{"compound": "MnSe", "space_group": "Pmc21", "system": "-1% uniaxial strain along [100]", "method": "PET-OMat-S+D3(BJ) (machine-learned potential)", "remark": "doubtful", "strain energy per atom [meV per atom]": 0.291, "uniaxial stress (tension positive) [GPa]": -0.388}